At the revTPSS level, a wurtzite CGe(10-10) slab (space group P63mc) (14.0 Å thick hydrogen-passivated film) shows an electron affinity χ of 1.95 eV. At the r²SCAN level, the (11-20) surface of InAlO3 (space group R3m) (6.5 Å film) shows an electron affinity χ of 4.53 eV. According to GGA-PBE, a monoclinic O2Zr(010) slab (10.5-Å-thick slab) has an electron affinity χ of 1.68 eV. As measured, O2Zr (phase not stated) has an electron affinity of 2.5 eV. At the LDA level, a 6H-SZn(10-10) slab (7.5-Å-thick slab) shows an electron affinity χ of 4.31 eV. As measured, SZn (phase not stated) has an electron affinity of 3.9 eV (300 K). At the revPBE+D3(BJ) level, a (10-10) surface slab of ClLi (≈14 Å thick, Cl → Br substitution at the outermost Cl sites) shows an electron affinity χ of 1.44 eV. According to PBE+D3(BJ), an As3GaIn2(11-20) slab (space group P3m1) (8.4-Å-thick slab) has an electron affinity χ of 3.80 eV. At the LDA level, a nanosheet of 2H-S2Sn (space group P-3m1) (layer number N = 1) shows an electron affinity χ of 5.43 eV. Experimentally, S2Sn (P-3m1) has an electron affinity of 4.2 eV. According to GGA-PBE, a nanosheet of HfSe2 has an electron affinity χ of 4.94 eV. According to LAK, a Ge2O6Sn(001) slab (space group C2/c) (8.0-Å-thick slab) has an electron affinity χ of 5.72 eV. According to MS2, an ordered Ge0.25Si0.75(11-20) slab (space group R3m) (5.8 Å thick hydrogen-passivated film) has an electron affinity χ of 3.18 eV. According to r2SCAN+rVV10, a beta-N4Si3(0001) slab (7.3-Å-thick slab) has an electron affinity χ of 3.75 eV. In the lab, N4Si3 (amorphous) shows an electron affinity of 2.1 eV. At the GGA-PBE level, the (100) surface of YAgTe2 (space group P-421m) (13.8 Å film) shows an electron affinity χ of 4.39 eV.